titanium monosilicide (TiSi) (space group Pnma, no. 62), Br_i migration, stable configuration: substitutional Br on the Si sublattice plus the ejected Si atom by PBEsol on rescaled r²SCAN geometries (remark: not checked against measurements; the lowest interstitial has a host atom off its site, which may take a high barrier to reach; in the undisturbed crystal it would dissolve less, bind to vacancies more strongly and perhaps move faster; the small cell strains the interstitial, raising its energy; the small cell strains the saddle, raising its energy; reaching this path from the most stable site may cost more) -> Em along [010] (no ZPE) 1.43 eV, migration energy Em along [010] including r2SCAN ZPE 1.42 eV